First-principles data

Task: estimate the ωB97X-D3(BJ) result for the gas-phase protolysis NbH3Cp2 + HCl → NbH2Cp2Cl + H2.
Answer: reaction entropy at 298 K and 1 bar -20.7 J/(mol K) and zero-point contribution to the reaction enthalpy -6.1 kJ/mol

Task: estimate the ωB97X-D3(BJ) result for the gas-phase protolysis SiH2I2 + HBr → SiH2BrI + HI.
Answer: reaction entropy at 298 K and 1 bar 6.3 J/(mol K) and zero-point contribution to the reaction enthalpy -0.9 kJ/mol

Q: What does PBE0-D3(BJ) give for the gas-phase reaction [Lu(OMe)3]2 → 2 Lu(OMe)3 (remark: not checked against measurements)?
A: The reaction entropy at 298 K and 1 bar is 189 J/(mol K).

Q: What does ωB97X-D3(BJ) give for Ga(C$_2$H$_5$)$_3$ + CH$_3$CH$_2$OH → Ga(CH$_3$CH$_2$O)(C$_2$H$_5$)$_2$ + C$_2$H$_6$ (gas-phase protonolysis)?
A: The reaction entropy at 298 K and 1 bar is -14.3 J/(mol K) and the zero-point contribution to the reaction enthalpy is 3.0 kJ/mol.

Task: estimate the ωB97X-D3(BJ) result for SiI(CH$_3$)$_3$ + HI → SiI$_2$(CH$_3$)$_2$ + CH$_4$ (gas-phase protonolysis).
Answer: reaction entropy at 298 K and 1 bar -4.7 J/(mol K) and zero-point contribution to the reaction enthalpy 9.3 kJ/mol

Q: What does ωB97X-D3(BJ) give for the gas-phase abstraction TaF5 + GeH3 → TaF4 + GeH3F?
A: The reaction entropy at 298 K and 1 bar is 12.9 J/(mol K) and the zero-point contribution to the reaction enthalpy is 6.1 kJ/mol.